Calculated properties

Within GGA-PBEsol, Sn substituting for Ga in AuGaS2 [Cc] (1 in 8) is found to have a net spin magnetic moment per cell of 0.997 μ_B and a largest local spin magnetic moment μ_spin of 0.160 μ_B.
A neutral Na monovacancy (V_{Na}) in NaRbO [P4/nmm] (24-atom host supercell) was studied in DD-r2SCANH, where its net spin magnetic moment per cell equals 1 μ_B.
Within HSE, an Au atom occupying a Pt lattice site (Au_{Pt}) in L12-ordered Pt₃Co (1/24 substitution) (remark: doubtful) is found to have a net spin magnetic moment per cell of 25.75 μ_B.
A Mo atom occupying a Zr lattice site (Mo_{Zr}) (8-fold site) in Zr₃GeO₈ [I-42m] (1/6 substitution) was studied in GGA-PBEsol, where its net spin magnetic moment per cell equals 2 μ_B and its largest local spin magnetic moment μ_spin equals 1.591 μ_B.
Within r2SCAN+rVV10, a Pb atom occupying an In lattice site (Pb_{In}) in HfCuInSe₃ [Cmcm] (1/6 substitution) (remark: doubtful: the moment doesn't fit the electron count, so bands are partly filled on this k-mesh) is found to have a net spin magnetic moment per cell of 0.878 μ_B and a largest local spin magnetic moment μ_spin of 0.077 μ_B.
Within GGA-PBEsol, a Mn atom occupying a Si lattice site (Mn_{Si}) in Si₂CN₄ [Aea2] (dopant: Mn, 12.5%) is found to have a net spin magnetic moment per cell of 3 μ_B.
Within r2SCAN+rVV10, a neutral In vacancy (site 3 of 3) in In4GaAl3P8 [Cm] (32-atom cell) (remark: doubtful) is found to have a net spin magnetic moment per cell of 1 μ_B.
An In atom occupying a Pb lattice site (In_{Pb}) (site 2 of 2) in PbO [P2₁2₁2₁] (1/16 substitution) was studied in GGA-PBEsol, where its net spin magnetic moment per cell equals 1 μ_B and its largest local spin magnetic moment μ_spin equals 0.112 μ_B.
A Fe atom occupying an Al lattice site (Fe_{Al}) in Al₂BaO₄ [P6₃22] (dopant: Fe, 8.33%) was studied in GGA-PBEsol, where its net spin magnetic moment per cell equals 5 μ_B and its largest local spin magnetic moment μ_spin equals 3.782 μ_B.
A neutral Hf monovacancy (V_{Hf}) in MnHf₂Ba₃O₉ [P-3m1] (30-atom host supercell) was studied in r²SCAN (remark: doubtful: the moment doesn't fit the electron count, so bands are partly filled on this k-mesh), where its net spin magnetic moment per cell equals 5.4 μ_B and its largest local spin magnetic moment μ_spin equals 2.739 μ_B.
Within GGA-PBEsol, Mn substituting for Fe in Cs4KLiFe2F12 [R-3m] (1 in 4) is found to have a net spin magnetic moment per cell of 19 μ_B and a largest local spin magnetic moment μ_spin of 4.005 μ_B.
A S atom occupying a Br lattice site (S_{Br}) (6-fold site) in BaLi₂CsBr₅ [P4/mmm] (1/20 substitution) was studied in HSE, where its net spin magnetic moment per cell equals 1 μ_B and its largest local spin magnetic moment μ_spin equals 0.649 μ_B.
Within DFT-LDA, a Mg atom occupying an In lattice site (Mg_{In}) in spinel In₂CdO₄ [Fd-3m] (dopant: Mg, 25%) is found to have a net spin magnetic moment per cell of 1 μ_B and a largest local spin magnetic moment μ_spin of 0.109 μ_B.
An In atom occupying a Pb lattice site (In_{Pb}) (site 1 of 3) in Ti₄Pb₃SrO₁₂ [Amm2] (1/6 substitution) was studied in v2-sregTM, where its net spin magnetic moment per cell equals 0.997 μ_B and its largest local spin magnetic moment μ_spin equals 0.429 μ_B.
A Ca atom occupying a Sn lattice site (Ca_{Sn}) in alpha-PbO2-type SnO₂ [Pbcn] (1/8 substitution) was studied in optPBE-vdW, where its net spin magnetic moment per cell equals 2 μ_B and its largest local spin magnetic moment μ_spin equals 0.374 μ_B.
A vanadium atom occupying a Zn lattice site in wurtzite ZnS [P6₃mc] (1/24 substitution) was studied in SOGGA, where its net spin magnetic moment per cell equals 3.005 μ_B and its largest local spin magnetic moment μ_spin equals 2.402 μ_B.